Relaxed structures from a DFT study of O on C's site at the perfect 60° dislocation in C (Fd-3m)

They can include metastable forms and reference structures, such as a clean host or a free molecule. Learned potentials proposed many of the starting structures, and made any amorphous part.

The defect in the dipole's cell (C575O), relaxed in r2SCAN:
576
Lattice="12.0139 -12.4428 -0.6618 14.2418 12.4428 0.4701 0 0 10.0687" pbc="T T T"
C 15.688 -0.222 -0.084
C 12.981 -10.642 0.031
C 14.51 -10.135 0.047
C 10.178 -2.404 0.027
C 14.498 -2.334 0.011
C 11.554 -1.851 -0.014
C 15.928 -1.775 0.008
C 10.15 -10.101 0.069
C 10.251 -8.562 0.105
C 14.616 -8.582 0.078
C 16.135 -8.085 0.108
C 11.711 -8.05 0.086
C 11.745 -6.506 0.093
C 16.153 -6.499 0.112
C 13.198 -5.983 0.081
C 8.872 -4.512 0.132
C 13.165 -4.428 0.062
C 17.619 -4.35 0.13
C 10.269 -3.952 0.08
C 14.606 -3.894 0.058
C 7.423 -2.125 0.141
C 7.452 -6.498 0.224
C 8.885 -6.013 0.15
C 17.645 -5.966 0.15
C 19.122 -3.769 0.176
C 19.066 -2.132 0.157
C 7.205 -0.685 0.197
C 6.019 -4.05 0.327
C 4.586 -4.48 0.393
C 6.042 -2.593 0.36
C 20.855 -1.661 0.353
C 25.51 -0.262 0.443
C 3.333 -1.87 0.524
C 21.258 -0.125 0.485
C 22.738 0.303 0.479
C 3.573 -0.317 0.635
C 0.766 0.253 0.644
C 22.934 1.857 0.561
C 5.083 0.116 0.697
C 20.228 2.575 0.719
C 20.242 4.029 0.746
C 21.675 4.459 0.678
C 5.441 1.659 0.756
C 18.81 6.475 0.84
C 18.889 2.029 0.873
C 7.2 2.148 0.904
C 7.14 3.776 0.883
C 8.642 4.356 0.929
C 17.396 4.475 0.914
C 8.615 5.969 0.913
C 17.38 5.986 0.906
C 19.199 0.594 0.959
C 10.332 1.78 1.04
C 11.759 2.333 1.039
C 16.085 2.391 1.017
C 11.652 3.892 0.998
C 15.994 3.934 0.971
C 13.094 4.422 0.995
C 13.063 5.976 0.983
C 10.108 6.497 0.956
C 14.516 6.496 0.972
C 14.553 8.04 0.986
C 10.129 8.081 0.968
C 16.012 8.549 0.968
C 11.65 8.575 0.999
C 11.762 10.126 1.038
C 16.116 10.092 1.01
C 9.233 -0.342 1.143
C 10.585 0.222 1.126
C 14.917 0.284 1.146
C 14.705 1.841 1.059
C 13.289 10.633 1.052
C 13.719 -1.822 1.244
C 13.52 -0.263 1.168
C 17.937 -0.132 1.175
C 10.818 -10.628 1.307
C 12.305 -10.116 1.303
C 12.414 -8.569 1.333
C 13.901 -8.056 1.337
C 13.931 -6.499 1.343
C 11 -4.454 1.339
C 15.373 -4.404 1.336
C 12.417 -3.917 1.312
C 12.313 -2.362 1.263
C 16.744 -2.279 1.31
C 9.447 -1.922 1.283
C 18.228 -1.672 1.333
C 9.564 -8.035 1.385
C 9.595 -6.517 1.394
C 18.395 -6.499 1.436
C 11.027 -5.993 1.358
C 15.407 -5.978 1.356
C 8.167 -4.054 1.418
C 16.842 -3.85 1.356
C 8.13 -2.587 1.359
C 6.732 -6.009 1.523
C 6.738 -4.533 1.534
C 19.881 -4.311 1.476
C 21.416 -3.824 1.558
C 21.508 -2.254 1.605
C 23.106 -1.778 1.65
C 3.893 -3.947 1.69
C 3.962 -2.429 1.741
C 5.365 -2.016 1.703
C 23.364 -0.234 1.716
C 24.863 0.265 1.724
C 20.58 0.514 1.687
C 7.131 -0.626 1.897
C 5.663 -0.5 1.936
C 1.425 -0.276 1.893
C 2.945 0.224 1.915
C 20.875 2.001 1.9
C 22.293 2.415 1.858
C 22.367 3.932 1.899
C 3.178 1.767 1.965
C 4.772 2.239 2.011
C 4.852 3.816 2.041
C 6.382 4.312 2.108
C 19.529 4.503 2.051
C 19.528 5.983 2.063
C 7.866 6.5 2.145
C 8.036 1.681 2.225
C 18.181 2.459 2.205
C 9.419 3.852 2.217
C 18.122 3.981 2.156
C 10.887 4.403 2.239
C 15.259 4.442 2.231
C 10.854 5.975 2.227
C 15.234 5.981 2.219
C 12.331 6.493 2.241
C 16.666 6.502 2.182
C 16.698 8.021 2.2
C 8.34 0.148 2.3
C 12.537 1.817 2.32
C 16.841 1.886 2.281
C 9.517 2.283 2.256
C 13.943 2.354 2.301
C 13.841 3.909 2.258
C 12.364 8.049 2.255
C 13.853 8.56 2.258
C 13.966 10.108 2.297
C 15.456 10.619 2.295
C 11.347 -0.289 2.417
C 15.726 -0.231 2.439
C 12.738 0.255 2.397
C 17.129 0.345 2.417
C 12.981 -10.642 2.549
C 10.18 -2.406 2.548
C 14.5 -2.336 2.527
C 11.555 -1.851 2.507
C 15.935 -1.784 2.527
C 10.152 -10.102 2.586
C 14.507 -10.134 2.564
C 10.253 -8.56 2.622
C 14.615 -8.582 2.595
C 16.134 -8.085 2.625
C 11.712 -8.05 2.603
C 11.746 -6.506 2.61
C 16.152 -6.501 2.629
C 13.198 -5.984 2.598
C 13.165 -4.429 2.579
C 17.617 -4.357 2.648
C 10.27 -3.953 2.603
C 14.607 -3.896 2.575
C 7.385 -2.046 2.571
C 7.451 -6.501 2.744
C 8.887 -6.017 2.676
C 17.644 -5.969 2.668
C 8.874 -4.519 2.66
C 19.12 -3.777 2.697
C 19.063 -2.152 2.676
C 6.022 -4.03 2.838
C 4.588 -4.468 2.908
C 6.041 -2.555 2.862
C 20.813 -1.667 2.851
C 21.127 -0.123 2.931
C 3.34 -1.871 3.048
C 25.517 -0.262 2.965
C 22.691 0.313 2.973
C 22.935 1.861 3.075
C 3.598 -0.323 3.168
C 5.184 0.117 3.234
C 0.765 0.253 3.164
C 20.228 2.542 3.246
C 21.675 4.454 3.196
C 5.474 1.661 3.279
C 20.241 4.015 3.263
C 7.196 2.143 3.422
C 7.142 3.776 3.403
C 8.642 4.355 3.447
C 17.388 4.497 3.421
C 8.616 5.968 3.431
C 17.376 6 3.414
C 18.81 6.486 3.355
C 18.881 2.024 3.51
C 16.079 2.392 3.526
C 11.65 3.89 3.514
C 15.99 3.939 3.48
C 13.092 4.422 3.511
C 13.062 5.976 3.499
C 10.109 6.496 3.474
C 14.515 6.497 3.488
C 14.552 8.04 3.504
C 10.13 8.077 3.486
C 16.013 8.55 3.485
C 11.651 8.573 3.518
C 16.118 10.092 3.532
C 10.537 0.22 3.63
C 10.32 1.777 3.553
C 14.7 1.842 3.568
C 11.753 2.33 3.554
C 11.767 10.123 3.558
C 13.292 10.632 3.571
C 9.143 -0.363 3.65
C 13.516 -0.262 3.674
C 14.908 0.281 3.653
C 10.815 -10.629 3.825
C 12.303 -10.117 3.821
C 12.417 -3.918 3.829
C 12.313 -2.363 3.779
C 16.736 -2.289 3.83
C 9.427 -1.908 3.791
C 13.717 -1.824 3.758
C 17.919 -0.159 3.777
C 12.413 -8.57 3.851
C 13.9 -8.057 3.855
C 9.566 -8.037 3.903
C 9.597 -6.521 3.912
C 13.93 -6.501 3.86
C 11.027 -5.995 3.876
C 15.406 -5.98 3.873
C 11.001 -4.455 3.856
C 15.37 -4.408 3.854
C 8.148 -4.016 3.921
C 16.837 -3.856 3.875
C 8.094 -2.502 3.86
C 18.219 -1.689 3.864
C 18.394 -6.5 3.954
C 6.733 -6.001 4.036
C 6.734 -4.522 4.046
C 19.879 -4.314 3.994
C 21.412 -3.821 4.072
C 21.498 -2.249 4.112
C 3.901 -3.942 4.209
C 5.409 -2.008 4.229
C 23.095 -1.776 4.158
C 23.334 -0.233 4.219
C 24.851 0.266 4.234
C 20.61 0.489 4.201
C 19.132 0.609 4.2
C 3.983 -2.422 4.263
C 1.421 -0.275 4.407
C 2.936 0.224 4.425
C 20.898 2.004 4.412
C 22.303 2.417 4.375
C 22.37 3.933 4.417
C 5.759 -0.534 4.515
C 3.176 1.768 4.477
C 4.773 2.242 4.525
C 4.852 3.817 4.557
C 6.382 4.314 4.626
C 19.522 4.518 4.562
C 19.528 5.993 4.575
C 18.126 2.574 4.712
C 9.416 3.849 4.735
C 18.091 4.042 4.663
C 15.255 4.447 4.745
C 10.853 5.974 4.744
C 15.233 5.985 4.735
C 7.866 6.5 4.664
C 16.665 6.508 4.699
C 16.701 8.026 4.718
C 8.035 1.658 4.754
C 12.531 1.818 4.833
C 16.805 1.913 4.79
C 9.515 2.275 4.774
C 13.936 2.356 4.813
C 13.837 3.911 4.773
C 10.886 4.401 4.757
C 12.33 6.492 4.759
C 12.363 8.048 4.773
C 13.851 8.56 4.777
C 13.964 10.107 4.815
C 15.452 10.619 4.812
C 11.34 -0.29 4.923
C 15.658 -0.228 4.944
C 8.392 0.105 4.888
C 12.729 0.256 4.902
C 17.014 0.333 4.925
C 14.491 -2.34 5.044
C 11.552 -1.851 5.018
C 15.917 -1.786 5.041
C 12.98 -10.643 5.068
C 10.148 -10.104 5.107
C 14.509 -10.135 5.082
C 10.25 -8.563 5.141
C 14.615 -8.583 5.113
C 11.71 -8.051 5.121
C 16.134 -8.086 5.143
C 11.744 -6.508 5.128
C 16.152 -6.502 5.147
C 13.196 -5.985 5.116
C 13.162 -4.431 5.096
C 10.268 -3.952 5.115
C 14.602 -3.898 5.093
C 10.176 -2.405 5.061
C 8.885 -6.013 5.185
C 17.644 -5.969 5.187
C 8.872 -4.511 5.167
C 17.615 -4.358 5.167
C 19.117 -3.776 5.217
C 19.05 -2.152 5.192
C 7.423 -2.124 5.176
C 7.205 -0.684 5.231
C 7.452 -6.496 5.258
C 4.586 -4.476 5.428
C 6.019 -4.048 5.362
C 6.043 -2.592 5.394
C 20.827 -1.664 5.366
C 21.179 -0.126 5.443
C 25.502 -0.263 5.482
C 22.691 0.307 5.496
C 3.333 -1.87 5.56
C 22.93 1.857 5.595
C 3.573 -0.317 5.67
C 5.083 0.116 5.732
C 0.763 0.253 5.682
C 20.215 2.578 5.742
C 21.674 4.461 5.71
C 5.441 1.659 5.791
C 20.24 4.034 5.772
C 19.034 0.677 5.891
C 7.2 2.149 5.938
C 18.826 2.122 5.928
C 7.14 3.776 5.918
C 17.376 4.514 5.943
C 8.615 5.968 5.949
C 17.37 6.007 5.938
C 18.807 6.482 5.875
C 16.057 2.404 6.039
C 11.651 3.893 6.032
C 15.979 3.948 5.998
C 8.642 4.356 5.964
C 13.092 4.424 6.028
C 13.062 5.977 6.017
C 10.107 6.498 5.991
C 14.515 6.498 6.006
C 14.552 8.04 6.021
C 10.127 8.082 6.003
C 16.011 8.55 6.003
C 11.647 8.576 6.035
C 16.116 10.092 6.046
C 10.33 1.781 6.073
C 14.683 1.847 6.084
C 11.756 2.334 6.072
C 11.756 10.128 6.075
C 13.285 10.634 6.089
C 9.232 -0.342 6.177
C 13.494 -0.262 6.193
C 17.832 -0.109 6.212
C 10.583 0.222 6.159
C 14.874 0.284 6.167
C 10.809 -10.63 6.343
C 12.301 -10.117 6.339
C 12.414 -3.919 6.346
C 12.307 -2.364 6.296
C 16.731 -2.278 6.344
C 9.446 -1.922 6.317
C 13.709 -1.824 6.276
C 12.411 -8.57 6.369
C 13.9 -8.057 6.372
C 9.557 -8.04 6.419
C 9.591 -6.52 6.429
C 13.929 -6.5 6.378
C 11.024 -5.996 6.393
C 15.406 -5.979 6.391
C 10.997 -4.456 6.374
C 15.369 -4.406 6.371
C 16.837 -3.85 6.392
C 8.13 -2.587 6.394
C 18.209 -1.657 6.365
C 18.394 -6.5 6.472
C 19.876 -4.311 6.512
C 8.167 -4.054 6.453
C 6.731 -6.009 6.557
C 6.737 -4.533 6.569
C 21.408 -3.817 6.591
C 21.486 -2.24 6.636
C 3.893 -3.946 6.726
C 5.365 -2.016 6.738
C 23.084 -1.773 6.683
C 23.312 -0.233 6.748
C 20.49 0.515 6.652
C 3.962 -2.429 6.776
C 24.84 0.267 6.758
C 7.131 -0.626 6.932
C 1.423 -0.276 6.928
C 20.844 1.984 6.914
C 22.273 2.403 6.886
C 22.356 3.924 6.931
C 5.664 -0.5 6.971
C 2.945 0.224 6.95
C 3.178 1.767 7
C 4.772 2.239 7.046
C 4.852 3.815 7.076
C 6.382 4.312 7.144
C 19.52 4.508 7.081
C 19.527 5.986 7.097
C 18.12 2.549 7.199
C 18.091 4.031 7.178
C 7.865 6.5 7.181
C 16.663 6.508 7.221
C 16.697 8.024 7.238
C 8.34 0.148 7.335
C 8.036 1.681 7.26
C 16.79 1.918 7.296
C 9.517 2.283 7.291
C 13.933 2.359 7.334
C 9.419 3.852 7.252
C 13.836 3.912 7.293
C 10.886 4.403 7.274
C 15.253 4.448 7.266
C 10.853 5.976 7.262
C 15.231 5.985 7.255
C 12.33 6.493 7.276
C 12.363 8.049 7.289
C 13.851 8.56 7.293
C 13.964 10.108 7.332
C 15.455 10.618 7.33
C 15.646 -0.221 7.444
C 12.729 0.257 7.432
C 16.996 0.355 7.407
C 12.53 1.818 7.355
C 11.553 -1.852 7.542
C 11.343 -0.289 7.453
C 12.979 -10.642 7.583
C 10.139 -10.105 7.621
C 14.507 -10.134 7.599
C 14.615 -8.581 7.629
C 11.708 -8.052 7.637
C 11.743 -6.508 7.644
C 13.196 -5.985 7.633
C 13.162 -4.431 7.614
C 10.268 -3.955 7.637
C 14.602 -3.896 7.61
C 10.178 -2.407 7.583
C 14.49 -2.338 7.561
C 7.386 -2.046 7.606
C 15.913 -1.777 7.553
C 10.246 -8.564 7.656
C 16.134 -8.085 7.66
C 16.152 -6.499 7.664
C 8.883 -6.022 7.711
C 17.644 -5.967 7.703
C 8.872 -4.522 7.694
C 17.616 -4.351 7.683
C 19.114 -3.771 7.732
C 19.06 -2.131 7.708
C 7.446 -6.508 7.777
C 4.588 -4.469 7.944
C 6.021 -4.03 7.873
C 6.041 -2.555 7.897
C 20.775 -1.66 7.891
C 25.507 -0.262 7.995
C 21.014 -0.125 7.999
C 22.645 0.318 8.022
C 3.34 -1.871 8.083
C 22.907 1.855 8.112
C 3.599 -0.323 8.203
C 0.761 0.253 8.195
C 21.665 4.442 8.228
C 5.185 0.116 8.269
C 5.475 1.66 8.313
C 20.2 2.511 8.261
C 20.229 3.997 8.293
O 18.879 0.685 8.404
C 18.808 2.067 8.414
C 7.142 3.776 8.438
C 18.81 6.484 8.392
C 7.196 2.142 8.456
C 15.985 3.945 8.519
C 8.642 4.355 8.482
C 13.092 4.422 8.548
C 17.385 4.5 8.462
C 8.615 5.969 8.466
C 13.062 5.976 8.535
C 17.375 6.001 8.457
C 10.107 6.498 8.508
C 14.515 6.496 8.525
C 14.552 8.04 8.539
C 10.127 8.083 8.519
C 16.013 8.549 8.522
C 10.32 1.777 8.589
C 14.692 1.847 8.606
C 11.753 2.33 8.591
C 16.067 2.403 8.561
C 11.65 3.891 8.55
C 11.648 8.576 8.551
C 11.758 10.127 8.59
C 16.118 10.092 8.567
C 13.286 10.633 8.603
C 9.144 -0.363 8.686
C 13.51 -0.26 8.716
C 17.777 -0.074 8.694
C 10.537 0.22 8.667
C 14.894 0.288 8.689
C 12.312 -2.363 8.815
C 9.427 -1.908 8.826
C 13.715 -1.822 8.795
C 10.81 -10.629 8.856
C 12.302 -10.117 8.853
C 12.412 -8.569 8.885
C 13.9 -8.056 8.888
C 9.559 -8.043 8.937
C 9.593 -6.525 8.946
C 13.93 -6.498 8.895
C 11.025 -5.997 8.91
C 15.408 -5.976 8.908
C 11 -4.457 8.891
C 15.372 -4.4 8.888
C 12.417 -3.919 8.864
C 16.842 -3.842 8.908
C 8.094 -2.503 8.895
C 16.736 -2.262 8.859
C 18.224 -1.631 8.877
C 18.394 -6.498 8.988
C 19.878 -4.309 9.027
C 8.148 -4.018 8.955
C 6.731 -6.006 9.07
C 6.734 -4.526 9.08
C 21.411 -3.817 9.107
C 3.901 -3.944 9.244
C 21.496 -2.241 9.151
C 23.093 -1.774 9.191
C 3.983 -2.423 9.298
C 5.409 -2.009 9.263
C 23.331 -0.233 9.253
C 24.849 0.266 9.263
C 1.42 -0.275 9.438
C 20.604 0.509 9.431
C 22.279 2.405 9.411
C 5.76 -0.534 9.55
C 2.936 0.224 9.458
C 3.176 1.768 9.511
C 20.841 1.983 9.476
C 22.358 3.923 9.452
C 4.773 2.242 9.559
C 4.852 3.817 9.591
C 19.524 4.504 9.597
C 19.528 5.984 9.61
C 18.15 2.507 9.725
C 18.107 4.004 9.696
C 6.382 4.314 9.66
C 7.866 6.501 9.697
C 16.669 6.501 9.739
C 8.035 1.658 9.788
C 16.813 1.909 9.828
C 9.515 2.274 9.81
C 9.417 3.848 9.77
C 13.84 3.91 9.812
C 10.886 4.401 9.792
C 15.259 4.443 9.786
C 10.853 5.974 9.778
C 15.235 5.982 9.774
C 12.33 6.493 9.793
C 12.363 8.049 9.806
C 16.702 8.023 9.756
C 13.851 8.56 9.81
C 13.963 10.108 9.847
C 15.451 10.619 9.845
C 8.392 0.105 9.924
C 12.736 0.257 9.944
C 17.055 0.364 9.95
C 12.535 1.817 9.873
C 13.942 2.356 9.854
C 11.345 -0.29 9.963
